Within LAK + Landauer transport, H interstitial at the asymmetric Σ75 (3 -4 0)/(2 -11 10) grain boundary in bcc Mo (52.2°) (site 1 of 210, sorted from most to least stable with an ML potential, 0.67 solute atoms nm⁻²) (remark: the same calculation in r2SCAN missed its lab check on pure metals' clean boundaries) is found to have a specific resistance added to the clean boundary's of 0.010 fΩ m², a specific resistance of 1.01 fΩ m², a mean electron reflection probability (incident from the (3 -4 0) grain) of 53.8 %, a mean electron reflection probability (incident from the (2 -11 10) grain) of 53.0 % and a Landauer conductance per area of 0.5295 ×10¹⁵ S/m².

Ag at the Σ5 (210)[001] symmetric tilt grain boundary in fcc Cu (substituting for Cu, 3.5 solute atoms per nm²) was studied in LAK + Landauer transport (remark: the same calculation in r2SCAN missed its lab check on pure metals' clean boundaries), where its specific resistance added to the clean boundary's equals 0.053 fΩ m², its specific resistance equals 0.200 fΩ m², its mean electron reflection probability equals 18.7 % and its Landauer conductance per area equals 0.9380 ×10¹⁵ S/m².

Within PBEsol + Landauer transport, Al at the (11-22)[1-100] symmetric tilt grain boundary in hcp Ru (substituting for Ru, 1.06 solute atoms per nm²) (remark: the same calculation in r2SCAN missed its lab check on pure metals' clean boundaries; may not be converged) is found to have a specific resistance added to the clean boundary's of 0.094 fΩ m², a specific resistance of 0.487 fΩ m², a mean electron reflection probability of 44.9 % and a Landauer conductance per area of 0.9213 ×10¹⁵ S/m².

Cu substituting for Ni at the Σ3 (112)[1-10] symmetric tilt grain boundary in CsCl-type NiAl (solute coverage 2.49 atoms/nm²) was studied in LAK + Landauer transport (remark: the same calculation in r2SCAN missed its lab check on pure metals' clean boundaries; may not be converged), where its specific resistance added to the clean boundary's equals 0.011 fΩ m², its specific resistance equals 0.317 fΩ m², its mean electron reflection probability equals 24.9 % and its Landauer conductance per area equals 0.7852 ×10¹⁵ S/m².

the fcc Rh Σ9 (221)[1-10] symmetrical tilt grain boundary containing C (interstitial occupancy, solute areal density of 2.31×10¹⁴ cm⁻²) was studied in LAK + Landauer transport (remark: the same calculation in r2SCAN missed its lab check on pure metals' clean boundaries; may not be converged), where its specific resistance added to the clean boundary's equals 0.059 fΩ m², its specific resistance equals 0.456 fΩ m², its mean electron reflection probability equals 50.9 % and its Landauer conductance per area equals 1.117 ×10¹⁵ S/m².

Within LAK + Landauer transport, tantalum impurity at the Σ5 (210)[001] symmetric tilt boundary in fcc iridium (solute in place of Ir, solute density per area 1.21 nm⁻²) (remark: the same calculation in r2SCAN missed its lab check on pure metals' clean boundaries; may not be converged) is found to have a specific resistance added to the clean boundary's of 0.081 fΩ m², a specific resistance of 0.566 fΩ m², a mean electron reflection probability of 53.3 % and a Landauer conductance per area of 0.9429 ×10¹⁵ S/m².

Within LAK + Landauer transport, interstitial C at the asymmetric 52.2° grain boundary (3 -4 0)/(2 -11 10) (Σ75) in CsCl-type RuAl (site ranked 65 of 125 from the most stable by a learned potential, 0.75 solute atoms per nm²) (remark: the same calculation in r2SCAN missed its lab check on pure metals' clean boundaries) is found to have a specific resistance added to the clean boundary's of 0.099 fΩ m², a specific resistance of 1.51 fΩ m², a mean electron reflection probability (incident from the (3 -4 0) grain) of 67.1 %, a mean electron reflection probability (incident from the (2 -11 10) grain) of 67.3 % and a Landauer conductance per area of 0.4446 ×10¹⁵ S/m².